DFT results

Q: What does optB88-vdW give for GaAl2N3 (Imm2)?
A: The heat of formation is -1.36 eV per atom.

Q: What does r2SCAN meta-GGA give for Ta3MoSi2 (Fmm2)?
A: The heat of formation is -0.53 eV per atom.

Task: estimate the r2SCAN meta-GGA result for In4P2AsSb (P3m1).
Answer: frequency of the lowest Γ-point optical mode (negative values denote imaginary frequencies) 32.10 cm^-1, average lattice thermal conductivity at 300 K 15.12 W/(m·K), κL perpendicular to c at 300 K 16.58 W/(m·K) and average lattice thermal conductivity of the isotopically pure crystal at 300 K 15.17 W/(m·K)

Task: estimate the PBE0 result for CsHS (cesium bisulfide) (I4mm).
Answer: theoretical smallest direct gap 4.684 eV